{"compound": "rhombohedral RhCo3Si4", "space_group": "R3", "method": "GFN1-xTB (tight binding)", "C44 [GPa]": 71.42, "Poisson's ratio νH in the Hill approximation": 0.336, "longitudinal sound speed in the polycrystalline material [km/s]": 6.300, "speed of sound (shear waves, polycrystal) [km/s]": 3.130, "θD from elastic constants [K]": 454.2}
{"compound": "Pd (palladium)", "method": "WC", "C44 [GPa]": 84.01, "Poisson's ratio νH in the Hill approximation": 0.372, "longitudinal sound speed in the polycrystalline material [km/s]": 4.790, "speed of sound (shear waves, polycrystal) [km/s]": 2.162, "θD from elastic constants [K]": 296.3, "expt.": "C44 72 GPa (fcc, 300 K), Poisson's ratio 0.39 (fcc), longitudinal speed of sound 4.57 km/s (ultrasonic), transverse speed of sound 1.958 km/s (298 K, quasi-isotropic), Debye temperature 271 K (calorimetric, low-temperature limit)"}